zinc pyroarsenate (C2/m, monoclinic) ((010) biaxial strain, ε = -1%) was studied in PBEsol, where its mean electron effective mass equals 0.28 electron masses.

Within PBE+D3(BJ), SnSiO4 (I41md) (-0.5% uniaxial strain along [001]) is found to have a mean electron effective mass of 0.27 electron masses.

Within r2SCAN, MgCdGeSiO$_{6}$ (R3, rhombohedral) ((0001) biaxial strain, ε = -1.5%) is found to have a mean electron effective mass of 0.34 electron masses.

Within r2SCAN, proustite (silver thioarsenite) ((0001) biaxial strain, ε = -2.4%) (remark: doubtful) is found to have a mean electron effective mass of 0.49 electron masses.

Within PBEsol, Sc$_{4}$InN$_{5}$ (R-3m, rhombohedral) ((0001) biaxial strain, ε = +1%) is found to have a mean electron effective mass of 0.37 electron masses.

Within PBE+D3(BJ), palladium bromide (C2/c, monoclinic) (under +1.2% shear between [001] and [010]) is found to have a mean electron effective mass of 0.59 electron masses.

Within r2SCAN, Sn$_{2}$SiGeO$_{8}$ (Cmmm, orthorhombic) (at 2 GPa) is found to have a mean electron effective mass of 0.26 electron masses.

SnSi$_{2}$Ge$_{3}$ (C222, orthorhombic) was studied in GLLB-SC (remark: doubtful), where its mean electron effective mass equals 0.15 electron masses.

GaIn$_{3}$O$_{6}$ (R3, rhombohedral) (in the ScIn$_{3}$O$_{6}$ lattice) was studied in PBEsol, where its mean electron effective mass equals 0.14 electron masses.

Within r2SCAN, SnGeSi$_{2}$O$_{8}$ (C2, monoclinic) (under uniaxial strain of +0.8% in the [100] direction) is found to have a mean electron effective mass of 0.59 electron masses.

Within r2SCAN+D3(BJ), SrPbF4 (P4/nmm) (on the lattice of BaPbF4) is found to have a mean electron effective mass of 0.67 electron masses.

Within r2SCAN, SnPb$_{2}$Se$_{2}$Te (P3m1, trigonal) is found to have a mean electron effective mass of 0.14 electron masses.

Within r2SCAN, Sc$_{3}$GaAlN$_{5}$ (I4mm, tetragonal) ((001) biaxial strain, ε = -1.5%) is found to have a mean electron effective mass of 0.26 electron masses.

SnGeN2 (Ima2) (+1% biaxial strain in the (001) plane, other dimensions held) was studied in PBE+D3 (remark: doubtful: the differences between the cells may be largely numerical noise or rounding), where its mean electron effective mass equals 0.27 electron masses.

Within PBE, SiPSe$_{3}$ (P2$_{1}$/c, monoclinic) (remark: doubtful) is found to have a mean electron effective mass of 1.02 electron masses.

Within LDA, water (P4$_{2}$nm, tetragonal) (under uniaxial strain of +1.2% in the [001] direction) is found to have a mean electron effective mass of 0.42 electron masses.

Al4P3As (R3m) was studied in PBE, where its mean electron effective mass equals 0.33 electron masses.

Within WC, LaBiAl$_{2}$O$_{6}$ (R32, rhombohedral) (under +1.12% shear between [1-100] and [0001]) (remark: doubtful: the cells may differ in a second way, such as a distortion that only some of them made, so their differences needn't come from the stated change) is found to have a mean electron effective mass of 0.31 electron masses.

Within PBEsol, GaAl$_{3}$O$_{6}$ (R3, rhombohedral) (under +4.5% shear between [11-20] and [1-100]) is found to have a mean electron effective mass of 0.38 electron masses.

LaLuO3 (P3m1) was studied in r2SCAN, where its mean electron effective mass equals 1.13 electron masses.

PbSi$_{3}$C$_{4}$ (Pmm2, orthorhombic) was studied in GFN1-xTB (tight binding), where its mean electron effective mass equals 0.39 electron masses.

Within PBEsol+D3, SnGe$_{2}$SiO$_{8}$ (C2/m, monoclinic) ((001) biaxial strain, ε = -1%) is found to have a mean electron effective mass of 0.26 electron masses.

Zn$_{4}$HfSnO$_{8}$ (P2/m, monoclinic) (in the Cd$_{4}$HfSnO$_{8}$ lattice) was studied in PBEsol, where its mean electron effective mass equals 0.20 electron masses.

Pb$_{3}$Zr$_{2}$SnO$_{9}$ (Pm, monoclinic) was studied in PBEsol (remark: doubtful: it relaxed to a cell whose proportions differ from the given one's by over 8%), where its mean electron effective mass equals 0.38 electron masses.

Within LDA, Sc$_{6}$Se$_{2}$Te$_{7}$ (C2/m, monoclinic) (remark: doubtful) is found to have a mean electron effective mass of 0.54 electron masses.

Within r2SCAN, CsLuSn$_{2}$O$_{6}$ (Amm2, orthorhombic) (at 1.5 GPa) is found to have a mean electron effective mass of 0.22 electron masses.

WMoO4 (Cm) (at 4 GPa) was studied in rev-vdW-DF2 (remark: doubtful), where its mean electron effective mass equals 0.64 electron masses.

Within mBJ, KNaSbNbO$_{6}$ (F-43m, cubic) (+3% (110) biaxial strain, out-of-plane dimension fixed) (remark: doubtful) is found to have a mean electron effective mass of 0.33 electron masses.

Within revTPSS, CaPbCl$_{4}$ (P4/nmm, tetragonal) is found to have a mean electron effective mass of 0.66 electron masses.

Rb$_{2}$PtC$_{2}$ (P-3m1, trigonal) (in the K$_{2}$PtC$_{2}$ lattice) was studied in optB88-vdW, where its mean electron effective mass equals 0.31 electron masses.

SrZnF$_{4}$ (P4/mmm, tetragonal) was studied in LDA, where its mean electron effective mass equals 0.47 electron masses.

A 2D sheet of GeBi$_{2}$Te$_{4}$ (+1.6% in-plane uniaxial strain perpendicular to the shortest lattice vector, other dimensions fixed) was studied in PBE, where its mean electron effective mass equals 0.11 electron masses.